Q: What does r2SCAN+rVV10 give for Pb substituting for Mo in TaMo2 (I4/mmm) (1 in 18) (remark: doubtful)?
A: The substitutional energy is 2.99 eV.

Task: estimate the PBEsol result for a substitutional silicon impurity at the arsenic site (Si_As) in Zr4SnC2As (P-6m2) (substitution level 1/4).
Answer: substitutional energy 1.27 eV

Q: What does r²SCAN give for a substitutional yttrium impurity at the lanthanum site (Y_La) (site 2 of 2) in La6RuIr2Rh (R3) (substitution level 1/18)?
A: The substitutional energy is 0.00 eV.

Task: estimate the r2SCAN+rVV10+SOC result for a substitutional antimony impurity at the germanium site (Sb_Ge) (next to 2 Ge and 2 Sn) in SnGe (P-4m2) (substitution level 1/16) (remark: doubtful: it includes the strain energy of another functional's geometry).
Answer: substitutional energy 0.27 eV

Q: What does LDA give for Ta substituting for Zr (next to 6 Te) in Zr3Se2Te4 (P-3m1) (1 in 12) (remark: doubtful: it includes the strain energy of another functional's geometry)?
A: The substitutional energy is 1.83 eV.

Q: What does HSE06 give for a substitutional barium impurity at the cesium site (Ba_Cs) in CsHF (C2/m) (substitution level 1/8) (remark: doubtful: it includes the strain energy of another functional's geometry)?
A: The substitutional energy is -0.74 eV.

Q: What does MACE-MPA-0 (machine-learned potential) give for a substitutional gold impurity at the palladium site (Au_Pd) in Ti6PdIn (Pm-3) (substitution level 1/4)?
A: The substitutional energy is -0.12 eV.

Task: estimate the PET-OMat-S (machine-learned potential) result for As substituting for Ge (5-fold site) in URh2Ge2 (Cmme) (1 in 12) (remark: not the ground state).
Answer: substitutional energy -0.20 eV

Task: estimate the r²SCAN result for a substitutional phosphorus impurity at the selenium site (P_Se) in Cd5Se2Te3 (Cm) (substitution level 1/6).
Answer: substitutional energy 2.10 eV

Q: What does PBEsol give for Ca substituting for Mg in MgW2O6 (Pmn21) (1 in 4)?
A: The substitutional energy is -1.77 eV.

Task: estimate the HSE06 result for a substitutional selenium impurity at the chlorine site (Se_Cl) in gadolinium oxide chloride (P4/nmm) (substitution level 1/8).
Answer: substitutional energy 3.11 eV

Q: What does MACE-MPA-0 (machine-learned potential) give for a substitutional ruthenium impurity at the rhodium site (Ru_Rh) (site 1 of 3) in Sr2LaRh4Sb3 (C222) (substitution level 1/12)?
A: The substitutional energy is 0.79 eV.

Q: What does vdW-DF3-opt1 give for a substitutional sulfur impurity at the tellurium site (S_Te) in 1T-palladium ditelluride (substitution level 1/36) (remark: doubtful: it includes the strain energy of another functional's geometry)?
A: The substitutional energy is 0.18 eV.

Task: estimate the r²SCAN result for Pt substituting for Ge in stannite Cu2ZnGeS4 (I-42m) (1 in 4).
Answer: substitutional energy 1.79 eV

Q: What does BEEF-vdW give for Al substituting for Zn in Mg2ScZn (P4mm) (1 in 8)?
A: The substitutional energy is 0.10 eV.

Task: estimate the r²SCAN result for a substitutional zinc impurity at the cadmium site (Zn_Cd) in MgCdSn2As4 (I-4) (substitution level 1/8).
Answer: substitutional energy -0.13 eV